1. triclinic Ge2Bi3SbTe8 in P1, neutral Ge-on-Te antisite defect (site 8 of 8), 28-atom cell, from the pure elements: r2SCAN+rVV10 ΔE_f 2.03 eV
2. trigonal Ga3NiY3Si2 in P31m, neutral Si-on-Ga antisite defect, 27-atom cell, from the pure elements: SOGGA11 (remark: doubtful: it includes the strain energy of another functional's geometry) ΔE_f 0.37 eV
3. monoclinic V2MgP2O10 in C2/m, neutral vacancy on the O sublattice (site 1 of 4), 30-atom cell, from the pure elements: DFT-HSE06 (remark: doubtful: it includes the strain energy of another functional's geometry) ΔE_f 3.58 eV
4. monoclinic Ga2In3P2Sb3 in C2, neutral vacancy on the Ga sublattice, 30-atom cell, from the pure elements: DFT-HSE06 (remark: doubtful: it includes the strain energy of another functional's geometry) ΔE_f 3.47 eV
5. hexagonal InHf4MgN2 in P-6m2, neutral Hf-on-In antisite defect, 32-atom cell, from the pure elements: DFT-r2SCAN ΔE_f 0.80 eV
6. tetragonal CuMoNb2 in P4/mmm, neutral Nb-on-Cu antisite defect, 32-atom cell, from the pure elements: DFT-r2SCAN ΔE_f 0.27 eV
7. rhombohedral InAu2Mg4 in R-3m, neutral vacancy on the Mg sublattice (10-fold site), 28-atom cell, from the pure elements: DFT (LDA) (remark: doubtful: it includes the strain energy of another functional's geometry) ΔE_f 1.08 eV
8. tetragonal Ta5HfC6 in P4/mmm, neutral vacancy on the C sublattice (site 4 of 4), 48-atom cell, from the pure elements: DFT-r2SCAN ΔE_f 0.82 eV
9. HfZrC2 in P-3m1, neutral Zr interstitial, 36-atom cell, from the pure elements: DFT-HSE06 (remark: doubtful: it includes the strain energy of another functional's geometry) ΔE_f 9.10 eV
10. hexagonal YLaO3 in P-6m2, neutral vacancy on the La sublattice, 30-atom cell, from the pure elements: DFT-PBEsol ΔE_f 10.53 eV
11. triclinic AuSb2F12 in P-1, neutral Cu at an interstitial site, 30-atom cell, from the pure elements: r2SCAN+D3(BJ) (remark: doubtful: a missing or small moment may come from starting with too little spin, or none) ΔE_f -1.15 eV
12. cubic InNi4Y in F-43m, neutral vacancy on the In sublattice, 24-atom cell, from the pure elements: DFT-r2SCAN ΔE_f 1.46 eV